1. largely disordered Ba3Zr gate on a-Al2O3: r2SCAN (remark: a learned potential made the glass) work function of the metal surface exposed by separating the interface 2.375 eV, work of adhesion Wad for rigid separation 2.611 J/m^2
2. crystalline W3Mo gate on a-HfSiO4, interfacial oxygen 7 nm⁻²: r2SCAN (remark: a learned potential made the glass) work function of the metal surface exposed by separating the interface 5.290 eV, work of adhesion Wad for rigid separation 1.241 J/m^2
3. Y on amorphous Al2O3: r2SCAN (remark: a learned potential made the glass) work function of the metal surface exposed by separating the interface 3.011 eV
4. crystalline Zr3HfN4 gate on a-Al2O3, interfacial oxygen 4.5 nm⁻²: r2SCAN (remark: a learned potential made the glass) work function of the metal surface exposed by separating the interface 5.288 eV
5. crystalline TiZrC2 gate on a-HfSiO4, interfacial oxygen 7 nm⁻²: r2SCAN (remark: a learned potential made the glass) work function of the metal surface exposed by separating the interface 4.687 eV
6. Ru3Ga gate on a-ZrO2: r2SCAN (remark: a learned potential made the glass) work function of the metal surface exposed by separating the interface 4.481 eV, work of adhesion Wad for rigid separation 1.525 J/m^2
7. IrZn gate on a-HfSiO4: r2SCAN (remark: a learned potential made the glass) work function of the metal surface exposed by separating the interface 4.089 eV, work of adhesion Wad for rigid separation 0.868 J/m^2
8. BeSi3 on amorphous HfO2: r2SCAN (remark: a learned potential made the glass) work function of the metal surface exposed by separating the interface 4.233 eV, work of adhesion Wad for rigid separation 3.025 J/m^2
9. largely disordered CaMo gate on a-Al2O3, interfacial oxygen 2 nm⁻²: r2SCAN (remark: a learned potential made the glass) work function of the metal surface exposed by separating the interface 2.957 eV, work of adhesion Wad for rigid separation 3.340 J/m^2
10. crystalline Zr3HfN4 gate on a-HfO2, interfacial oxygen 4.5 nm⁻²: r2SCAN (remark: a learned potential made the glass) work function of the metal surface exposed by separating the interface 5.137 eV
11. Mo3Mn gate on a-ZrO2: r2SCAN (remark: a learned potential made the glass) work function of the metal surface exposed by separating the interface 4.153 eV, work of adhesion Wad for rigid separation 2.926 J/m^2
12. largely disordered AlZr on amorphous Al2O3 with 7 O/nm² between them: r2SCAN (remark: a learned potential made the glass) work function of the metal surface exposed by separating the interface 3.699 eV